First-principles data

With HSE, we obtain for the (100) surface of Mg2Zn3S4Se (I-4m2) (5.8 Å film) a calculated smallest valence-to-conduction band gap at the same k-point of 3.244 eV.